compound	space group	case	theory	result
Ho2CF2	P-3m1, No. 164	-	r²SCAN+rVV10	modulus of elasticity in shear 84 GPa; Young's modulus E 209 GPa
PtCo4	P21/m, No. 11	-	r²SCAN+rVV10	modulus of elasticity in shear 89 GPa; Young's modulus E 236 GPa
InPbTe2 (10-11) surface	R-3m, No. 166	-	r²SCAN+rVV10	surface energy 0.4 J m⁻²
MgCd2Se3	Cmc21	-	DFT-r2SCAN	signed distance to the hull of all other phases (positive above) 2 meV per atom; cohesive energy E_c 2.90 eV per atom
In3SbSe2 (112) surface	I4/mmm, No. 139	-	r²SCAN+rVV10	E_vac − E_F 4.3 eV
GaRh2Fe2 (01-15) surface	R-3m, No. 166	-	RPBE	RPBE ΔE_ads(*O) -0.139 eV
TlNi2Sc2 (010) surface	Cmmm, No. 65	-	DFT-r2SCAN	E_ads(F) from r2SCAN -2.504 eV
Nb2P4O15	P21, No. 4	-	DFT-HSE06	theoretical band gap 5.3 eV
NiMn15Ca8Sb16	Cm, No. 8	-	r²SCAN+rVV10	atomic volume 26 Å3/atom
TiHfN2	R-3m, No. 166	N self-interstitial	DFT-r2SCAN	single-atom nitrogen binding energy in the host -3.59 eV; relaxation volume of one N interstitial 12.7 Å^3; difference in total cell magnetic moment (with minus without one interstitial N atom) 0.00 μB
V2MoRu	Fm-3m	-	DFT-PBEsol	ρ 9.19 g/cm³; signed distance to the hull of all other phases (positive above) -22 meV per atom; DOS(E_F) 0.42 per eV per atom
Rh6NbMg5 (12-34) surface	P-3m1, No. 164	-	DFT-r2SCAN	E_vac − E_F 3.9 eV